Within HSE06 hybrid DFT, the point defect Si_La in hexagonal lanthana (charge 0, spin 1/2, about Cs symmetry, nucleus: La with 7 O at 2.39 to 2.85 Å, with the most spin, mean of 2 alike) (remark: hardly checked against measurements for such a metal; this charge is never the stable one; probably depends on the cell's size; the orbital term is left out, and may be large; the isotropic part lacks core polarization) is found to have a ¹³⁹La isotropic hyperfine coupling constant of 32.5 MHz and a ¹³⁹La dipolar hyperfine term A_dip (A∥ = A_iso + 2A_dip) of 10.5 MHz.